{"compound": "trigonal Ti2V3Mo4", "space_group": "No. 164", "method": "r²SCAN", "avg. Bader vol. (Ti) [Å^3]": 10.2, "avg. Bader vol. (V) [Å^3]": 12.1, "avg. Bader vol. (Mo) [Å^3]": 19.3}
{"compound": "Sc2Zr", "space_group": "C2/m", "method": "r²SCAN", "avg. Bader vol. (Sc) [Å^3]": 17.9, "avg. Bader vol. (Zr) [Å^3]": 37.1}
{"compound": "orthorhombic CsLa2CuSe3S", "space_group": "No. 63", "method": "r²SCAN+rVV10", "avg. Bader vol. (Cs) [Å^3]": 35.8, "avg. Bader vol. (La) [Å^3]": 22.0, "avg. Bader vol. (Cu) [Å^3]": 15.1, "avg. Bader vol. (Se) [Å^3]": 36.3, "avg. Bader vol. (S) [Å^3]": 29.3}
{"compound": "cubic Ce3Cu3Sb4", "space_group": "No. 220", "method": "r²SCAN", "avg. Bader vol. (Ce) [Å^3]": 21.3, "avg. Bader vol. (Cu) [Å^3]": 16.0, "avg. Bader vol. (Sb) [Å^3]": 31.0}